First-principles data

| Crystal | System | Theory | Remark | Result |
|---|---|---|---|---|
| Si(110) whose top-layer Si atoms each carry one F | etch step (*Si)SiF3 + Br(g) → *Si• + SiBrF3(g) (Br• breaking the last Si-Si back bond; once the site has reacted with 2 F2), lateral cell area of 1.25 nm² | HSE06-D3(BJ)//r²SCAN+rVV10 | this method missed its lab check on barriers; a lower path may exist; semilocal DFT tends to lower or remove radicals' barriers | activation barrier relative to the adsorbed state 0.71 eV; barrier for the reverse step, starting from the adsorbed products 3.58 eV; overall activation energy with desorption included, taken as the largest climb from any state to a later one 0.71 eV |
| hydroxylated α-cristobalite SiO₂(101) with 4.9 single silanols per nm² | reaction O-Co(C5H5)* + H2S → O-Co(SH)* + CpH (co-reactant's ligand exchange; following O-H* + CoCp2 → O-Co(C5H5)* + CpH; the grafted Co is bonded to one O and one OH of the surface), 1.63 nm² slab cell | rev-vdW-DF2//r²SCAN+rVV10 | r2SCAN+rVV10 missed its lab check on barriers; a higher saddle may lie on the way; a spin crossing wasn't calculated; the reference surface isn't in its lowest form | activation barrier relative to the adsorbed state 0.53 eV; ΔE‡_rev (adsorbed products) 0.28 eV; overall reaction barrier, maximum energy rise from any state to a subsequent state, including product desorption 1.77 eV |